Computed values

bond cleavage in MoF2* yielding MoF* and F* on the Mo/N-terminated (001) facet of β-phase Mo2N
functional: harmonic transition-state theory on r²SCAN+rVV10//rev-vdW-DF2
remark: the same calculation in rev-vdW-DF2 missed its lab check on barriers
log₁₀ of the forward rate constant k_f (s⁻¹) at 200 °C: 5.7
log₁₀ of the forward rate constant k_f (s⁻¹) at 300 °C: 7.1
log₁₀ of the forward rate constant k_f (s⁻¹) at 400 °C: 8.1
log10(k_rev/s⁻¹) at 300 °C, per site at unit coverages: 8.7

the aqueous reaction HF + Si(OH)3(OSiF3) → SiF4 + Si(OH)4, undissociated molecules at 1 mol/L in pure water, no explicit solvent
functional: DLPNO-CCSD(T)/CBS//B3LYP-D4 plus ωB97M-V/SMD solvation
remark: checked against only a few measurements; the continuum hydrates HF too weakly
Gibbs free energy of reaction at 25 °C: -12.9 kJ mol⁻¹

gas-phase dissociative ionization e⁻ + Ir(NMe2)2 → Ir(NMe2)⁺ + NMe2 + 2 e⁻
functional: ωB97M-V//ωB97X-D3(BJ)
remark: not checked against measurements; a ground state's spin is unsure
thermodynamic threshold energy at 0 K: 10.57 eV

indium nitride [P63mc], Zr_In at the (10-10) IDB* inversion domain boundary, q = +1
functional: r²SCAN
remark: not checked against measurements
segregation energy at the site closest to the fault plane (negative = bound): 0.004 eV
ΔE_seg (most favorable site near the fault, negative = segregation favored): -0.127 eV

oxidation of SiH2F–GeH3 (SiGe model cluster) at the Si–Ge bond by CH3COOOH(aq), 1 M etchant, +3 explicit H2O, multi-step oxidation
functional: PBE0-D3(BJ)/SMD//B3LYP-D4
remark: this method missed its lab check; in ωB97M-V/SMD it lies below a neighboring minimum, so is no barrier from that side
relative Gibbs energy of TS1 (Si-O bond forming and H transfer, 25 °C, separated reactants taken as zero): 31.1 kJ mol⁻¹

free-standing (101) slab of tetragonal (P42/nmc) Hf0.5Zr0.5O2 with 5 cation layers, indices based on a 3.6 × 3.6 × 5.2 Å unit cell, layered Hf/Zr ordering, 1 adsorbed HF per face, 45 Å² surface cell
functional: r²SCAN+rVV10
remark: not checked against measurements; sensitive to the arrangement of H
avg. bond length (cation layer no. 1 from the higher-vacuum-level surface): 2.121 Å
avg. bond length (cation layer no. 2 from the higher-vacuum-level surface): 2.151 Å
avg. bond length (cation layer no. 3 from the higher-vacuum-level surface): 2.153 Å
avg. bond length (cation layer no. 4 from the higher-vacuum-level surface): 2.152 Å
avg. bond length (cation layer no. 5 from the higher-vacuum-level surface): 2.120 Å

amorphous-phase Ga2O3, Ga atom (bonded to 4 O; 3.01 Å from the defect) at an O vacancy holding one H (charge +1; as H on metal; the missing O was bonded to 3 Ga; nearest metals Ga at 1.7 Å, Ga at 1.8 Å, Ga at 2.4 Å, Ga at 3.0 Å and Ga at 3.1 Å)
functional: r²SCAN
remark: not checked against measurements; a learned potential made the glass; includes a lasting rearrangement of the glass; without the cell's charged background, about 0.2 eV higher per unit of positive charge; with the core hole its sign may differ
initial-state Ga 1s core-level shift (CLS) from the mean Ga binding energy in the defect-free film: -0.04 eV
change in the atom's initial-state Ga 1s binding energy on introducing the defect: 0.07 eV

the gas-phase dissociative electron attachment e⁻ + AlHEt2 → AlHEt + C2H5⁻
functional: PBE0-D3(BJ)//ωB97X-D3(BJ)
remark: not checked against measurements
thermodynamic threshold energy at 0 K: 3.46 eV

bare CoSi2(111), ending in a Si-Co-Si trilayer
functional: rev-vdW-DF2
work function Φ: 5.28 eV

amorphous Si2N2O surface terminated with 1.7 NH2, 3.4 OH and 3.4 NH groups per nm², AsH3 adsorbed, 1.18 nm² supercell
functional: r²SCAN+rVV10
remark: not checked against measurements; one patch of a glass that a learned potential made; the slab has a lower form
molecular adsorption energy (negative if bound): -0.33 eV

gas-phase formation of the bare Al⁺ ion via e⁻ + Al(OH2) → Al⁺ + H2O + 2e⁻
functional: B2GP-PLYP-D3(BJ)//ωB97X-D3(BJ)
remark: not checked against measurements; a structure keeps a stray imaginary mode; the neutral has a lower form
thermodynamic threshold energy at 0 K: 6.18 eV

amorphous In-Ga-Zn oxide (In:Ga:Zn = 2:1:1), O atom (bonded to 3 In and 1 Zn; 2.71 Å from the defect) at interstitial H (charge -1; as H on metal; nearest metals Zn at 1.7 Å, Zn at 1.8 Å, In at 2.1 Å, In at 3.1 Å and In at 3.3 Å)
functional: HSE06 on r²SCAN geometries
remark: such values missed their lab check; a learned potential made the glass; usually not the lowest form at this charge
¹⁷O C_Q: -3.23 MHz